formula & symmetry & case & method & off-center displacement of F [Å] \\
\hline
zincite (zinc(II) oxide) & - & F_O defect, charge state +1 & r2SCAN meta-GGA & 0.01 \\
cubic boron arsenide & F4̄3m, no. 216 & F_As defect, neutral charge state, relaxed off-site F configuration & r2SCAN meta-GGA & 0.73 \\